First-principles data

[HSE06 on r2SCAN geometries] amorphous oxide with a metal composition of In:Ga:Zn = 1:2:1, O atom (neighbours Ga at 1.85 Å (which has 4 O), Ga at 1.96 Å (4 O), In at 2.11 Å (6 O); 3.69 Å from the defect) at interstitial H (charge -1; as H on metal; nearest metals Zn at 1.6 Å, Ga at 1.8 Å, In at 3.1 Å, Ga at 3.2 Å and Ga at 3.2 Å) (remark: such values missed their lab check; a learned potential made the glass; usually not the lowest form at this charge): ¹⁷O QCC (C_Q) = 4.99 MHz, asymmetry parameter η of the electric field gradient tensor = 0.51
[HSE06 on r2SCAN geometries] melt-quenched amorphous InGaZnO4 (quench rate 270 K/ps), O atom (bonded to 1 In and 2 Ga at 1.84 to 2.09 Å), defect-free, quenched sample 5 (remark: such values missed their lab check; a learned potential made the glass): ¹⁷O QCC (C_Q) = 5.71 MHz